Compound	Symmetry	Case	Functional	Remark	Result	expt.
BiCuTe2	No. 62	-	r2SCAN	-	net magnetic moment 0.0 μB per atom	-
FeB-type thorium monosilicide	-	-	r2SCAN	-	shear modulus 38 GPa; Young's modulus 101 GPa	-
BaNd2NiO5	No. 71	-	r²SCAN+U	4f levels left out	computed least direct gap 2.74 eV	-
SrY2O (11-20)	No. 166	-	r2SCAN	perhaps lowered by a distortion	surface energy 0.5 J/m²	-
Ti2GeC MAX phase	-	-	r²SCAN, with faces that a learned potential relaxed and DFT didn't	-	formation energy of a 5 nm particle, from slabs that a learned potential relaxed and DFT didn't -0.630 eV per atom	-
Sr7Cu16ZnO24	No. 8	-	r²SCAN+U	-	shear modulus 46 GPa; Young's modulus 121 GPa	-
Ga16Al16BiAs31	No. 42	-	HSEsol	-	formation energy -0.5 eV per atom	-
β-molybdenum ditelluride	-	-	r²SCAN+rVV10	-	computed band gap 0.0 eV	MoTe2 (1T', P21/m): optical gap 0.06 eV (monolayer, mechanically exfoliated, approximate, FTIR absorption)
Er2CI2	P-3m1	-	HSE06	4f levels left out	computed band gap 1.1 eV	-
Cd5TeSe4	No. 156	-	r²SCAN+rVV10	-	volume 30 Å³ per atom	-
Sc2SnS	No. 166	neutral S-site vacancy	r²SCAN+rVV10	-	change of the net moment by a vacancy 0.00 μB	-
Hg7PtIn32Se24 (001)	No. 1	-	r²SCAN+rVV10	-	surface energy 0.4 J/m²	-
BaGaN	No. 12	-	HSE06	-	largest atomic moment 0.21 μB; magnetisation 0.00 T; lead of parallel spins over the best other order -76 meV per magnetic atom	-
weberite strontium pyroantimonate	-	-	a search for surface states (r²SCAN)	-	computed reach of empty surface states into the gap 0.00 eV; computed reach of filled surface states into the gap 0.87 eV; computed part of the gap that surface states fill 0.87 eV	-
PaSbO5	C2/c	-	an optimally tuned hybrid with spin-orbit coupling	-	computed band gap 5.2 eV	-
CuZn2GaTe4	No. 121	K substitutional on Zn	r²SCAN, against HSE06's band edges	-	defect's acceptor level, above the valence-band top 0.12 eV; defect's deepest level, from the nearer band edge 0.12 eV	-